DFT results

* NiCo₂B₂ (C2/m): DFT-r2SCAN bulk modulus 264 GPa
* SrY2ZnO5 (P4/ncc): r2SCAN+rVV10 formation energy -3.20 eV/atom
* Pt₂TiSc (I4/mmm): DFT-r2SCAN density 12.03 g/cm³, energy above competing phases 80 meV/atom, cohesive energy 6.11 eV/atom, states at Fermi level 0.68 per eV per atom
* Ir₂CoFe₃ (P3̄m1): DFT-r2SCAN bulk modulus 221 GPa
* AlMgCuTe₃ (P222₁): r2SCAN+rVV10 formation energy -0.60 eV/atom
* ZnCu₂V (Pmma): DFT-r2SCAN density 8.14 g/cm³, energy above competing phases 18 meV/atom, cohesive energy 3.53 eV/atom, states at Fermi level 0.54 per eV per atom
* InPd₄Mn₃(100) (Pmma): DFT-r2SCAN work function 4.46 eV
* AlO₄N (Pca2₁): r2SCAN+rVV10 density 2.73 g/cm³, energy above competing phases 37 meV/atom, cohesive energy 4.81 eV/atom
* ZnAgCoMoVSi (P1̄): DFT-r2SCAN magnetic moment 0.00 μB/atom
* Sn₃As₈ (I2₁3), start: HSE06: derived from G₀W₀@HSE06 widening of HSE06's gap by G0W0 0.36 eV
* Ni₉Hf₂Ge (P4/mmm): DFT-r2SCAN bulk modulus 203 GPa
* PbFCl-type ZrOS: DFT-r2SCAN formation energy -2.77 eV/atom
* Al₁₅CrTi₁₆ (P4/mmm): DFT-r2SCAN magnetic moment 0.12 μB/atom
* Ta₂EuS₆ (Pbcn): DFT-r2SCAN density 5.88 g/cm³, energy above competing phases 50 meV/atom, cohesive energy 5.34 eV/atom
* GeReO₄ (P2₁/c): DFT-HSE06 calculated least direct gap 2.01 eV, density 8.71 g/cm³, energy above competing phases 66 meV/atom
* Mn3MoO6 (R3): DFT-r2SCAN bulk modulus 137 GPa